LDA on r2SCAN+rVV10 geometries gives a shorted capacitor of tetragonal (P42/nmc) Hf0.5Zr0.5O2 (100) between Ru(0001) electrodes (8 cation planes thick, ordered alloy, clamped to the polar phase's lattice, pseudocubic indices, fourfold axis in the plane along the polar phase's long axis, hcp Ru strained to fit the film, abrupt single-domain model) (remark: not checked against measurements; the electrode is strained by up to 5.9%) an abs(Ez) in the film of 0.4 MV/cm. RPBE on r2SCAN+rVV10 geometries predicts that a short-circuited W(110)/Hf0.5Zr0.5O2(001)/W(110) capacitor with a polar Pca2_1 film (monodomain layer 8 cation planes thick, ordered cation sublattice, abrupt junctions, bcc W strained to be commensurate with the layer, P measured from cubic fluorite, F-rich upper interface (1/2 extra per outermost cation), polarized away from it) (remark: not checked against measurements) has an out-of-plane internal field E_int in the film (positive if parallel to the polarization) of 3.5 MV/cm. PBEsol on r2SCAN+rVV10 geometries predicts that a Pca2_1 Hf0.5Zr0.5O2(111) ferroelectric capacitor with Pt(111) electrodes under short-circuit boundary conditions (6 cation planes thick, ordered alloy, fcc Pt strained to fit the film, abrupt single-domain model, polarization counted from cubic fluorite, with 1/2 O added and 1/2 H added for each outermost cation at its top interface, polarized toward the top interface) (remark: not checked against measurements; an electrode reconstructed) has an out-of-plane internal field E_int in the film (positive if parallel to the polarization) of 1.7 MV/cm.